Simulation summary

Crystal & Symmetry & Method & Computed band gap [eV] & measured \\
\hline
normal spinel Fe$_{2}$ZnO$_{4}$ & - & HSEsol & 2.2 & band gap 1.9 eV (approximate value) \\
ordered In$_{0.875}$Ga$_{0.125}$As & F-43m & TASK & 0.7 & - \\
CdCN$_{2}$ & R-3m & HSE06 & 3.6 & - \\
YAlO3 & Pnma & HSE06 & 7.4 & - \\
Na2MgSi3O8 & P21 & GW (G₀W₀@r2SCAN) & 8.1 & - \\
Mg2HgZnS4 & I-42m & HSE06 & 2.8 & - \\
ReBa$_{3}$N$_{4}$ & Pmn2$_{1}$ & r2SCAN & 0.0 & - \\
Be$_{2}$MgTe$_{3}$ & Cc & HSE06 & 2.8 & - \\